DFT results

Crystal; Functional; E_b(N2) [kJ/mol]; E_b(CO2) [kJ/mol]; ρ [g/cm3]; Maximum diameter of a sphere that can diffuse through [Å]
Cu form of B-substituted OFF silica containing 4 Ge; PBE-D4; 82.9; 46.2; 1.96; 5.8